monoclinic Ga1 In1 O4 Zn1 (space group P2/m), interstitial fluorine atom, Ga and Zn ordered in rows, charge 0, spin 1/2, about Cs symmetry, nucleus: Zn with 4 O at 1.96 to 1.99 Å, 3.53 Å from the atom with the most spin, mean of 2 alike; DD-PBE0 on HSE06 geometries (remark: the sign means little, as η is near 1); eQV_zz/h (⁶⁷Zn) 6.66 MHz
wurtzite ZnO (space group P63mc), N on O's site next to a vacancy of Zn, charge +1, spin 1, about C1 symmetry, nucleus: Zn with 3 O at 1.93 to 1.96 Å and 1 N at 2.19 Å, 2.19 Å from the atom with the most spin; PBEsol on HSE06 geometries; eQV_zz/h (⁶⁷Zn) 27.1 MHz; spin density integrated over the atom's Voronoi cell 0.065 electrons